{"formula": "CsCl-type CoFe", "case": "-2.4% (110) biaxial strain", "xc": "PBEsol+DMFT", "largest lasting magnetic moment of any d shell in the paramagnetic regime [μB]": 2.307, "largest instantaneous d-electron local moment [μB]": 2.613}
{"formula": "Mo2Ge", "sg": "P-31m, no. 162", "xc": "HISS", "electronic density of states near the Fermi level (within about 0.4 eV) [states/eV per atom]": 0.365}